{"compound": "Ca3NSb", "space_group": "P6_3/mmc, No. 194", "method": "HSE06", "lowest zone-center optical phonon frequency (negative if imaginary) [cm^-1]": 55.84}
{"compound": "GaAl2As2Sb", "space_group": "P3m1, No. 156", "method": "PBEsol", "formation energy per atom [eV/atom]": -0.26}
{"compound": "PtAg8", "space_group": "I4/mmm", "method": "r2SCAN+rVV10", "formation energy per atom [eV/atom]": -0.02}
{"compound": "Ca6AgAuAl4", "space_group": "I4/mmm", "method": "r2SCAN", "formation energy per atom [eV/atom]": -0.32}
{"compound": "Au2Ga2Se3S", "space_group": "Pm", "method": "rVV10", "volume [Å³ per atom]": 25.2}
{"compound": "CaAg", "space_group": "Cmcm, No. 63", "system": "lattice fixed to that of YAg", "method": "r2SCAN", "lowest zone-center optical phonon frequency (negative if imaginary) [cm^-1]": 83.36}
{"compound": "ordered In0.625Ga0.375As", "space_group": "R3m, No. 160", "system": "lattice fixed to that of In5Ga3P8", "method": "r2SCAN", "mean nearest-neighbour distance [angstrom]": 2.457, "⟨d⟩ from the As site to its 4 NNs [angstrom]": 2.489}
{"compound": "Pb7Sn3", "space_group": "C2/m", "system": "+2% biaxial strain in the (001) plane", "method": "r2SCAN", "remark": "doubtful", "E_strain [meV atom⁻¹]": 5.681}
{"compound": "Zr2AuGa", "space_group": "P4/mmm, No. 123", "method": "LDA", "volume [Å³ per atom]": 18.0}
{"compound": "Ge2SnS2Se4", "space_group": "P3m1, No. 156", "method": "rVV10", "incompressibility [GPa]": 37}
{"compound": "La4Sb2S3", "space_group": "P-3m1, No. 164", "method": "r2SCAN+rVV10", "CBM effective mass [mₑ]": 0.64}
{"compound": "Sr2Nb2S7", "space_group": "Cmc2_1, No. 36", "method": "PBEsol", "formation energy per atom [eV/atom]": -1.31}
{"compound": "Ru2NiAl3", "space_group": "Cmmm", "method": "HISS", "volume [Å³ per atom]": 12.5}
{"compound": "CoNiW2As4", "space_group": "P-3m1, No. 164", "method": "PBEsol", "volume [Å³ per atom]": 14.7}
{"compound": "Pb2Si", "space_group": "I-4m2, No. 119", "method": "PBEsol", "formation energy per atom [eV/atom]": 0.44}
{"compound": "AuZnIn", "space_group": "F-43m, No. 216", "method": "PBEsol", "lowest zone-center optical phonon frequency (negative if imaginary) [cm^-1]": 118.2, "electron MFP at room temperature [nm]": 12.93}